Compound  Space group  System  Method  Remark  eQV_zz/h at the ⁷⁵As nucleus [MHz]  Asymmetry parameter η  Atomic spin population (Voronoi partitioning) [electrons]  Atomic s spin population ρ_s (PAW sphere) [electrons]  p contribution to the site's PAW-sphere spin magnetisation [electrons]
zinc-blende GaAs  F-43m  S on As's site next to a vacancy of Ga, charge 0, spin 1, about Cs symmetry, nucleus: As with 3 Ga at 2.44 to 2.46 Å, with the most spin, mean of 2 alike  HSE  the ground state is unsure  80.8  0.25  0.449  0.021  0.224